DFT results

Crystal, System, Functional, Remark, log10 of the uptake selectivity for Si3N4 over SiO2 (ratio of rates) at 150 °C, log10 of the uptake selectivity for Si3N4 over SiO2 (ratio of rates) at 250 °C, log10 of the uptake selectivity for Si3N4 over SiO2 (ratio of rates) at 350 °C
"amorphous Si3N4 with NH2 and NH site densities of 4.3 and 4.3 nm⁻², respectively, vs. amorphous SiO2 with an OH site density of 4.1 nm⁻²", "initial uptake of dimethylbis(methylcyclopentadienyl)hafnium with no inhibitor, 10 Pa precursor partial pressure", transition-state theory on optB88-vdW//r²SCAN+rVV10 (no better than guessing on published processes), "r2SCAN+rVV10 missed its lab check on sticking probabilities; first steps on ideal surfaces, not a film's selectivity; one patch of a glass that a learned potential made; the slab has a lower form; this approach missed its lab check on selectivity", -7.8, -7.6, -7.1